formula; case; functional; remark; core-level Ir 4f7/2 binding energy (from the Fermi level, calibrated to one measured line) [eV]; core-level Ir 4f7/2 binding-energy shift (relative to the substrate's own line) [eV]
clean (111) surface of iridium; "surface Ir atom (bonded to 9 Ir, and to C of the adsorbate; 0.1 Å above the adsorbate-free surface's top heavy atom; one of 3 alike) beside intact adsorbed CF, coverage = 0.98/nm2"; PBEsol ΔSCF on r2SCAN+rVV10 geometries; its lab check passed, but had no case like this; 60.55; -0.26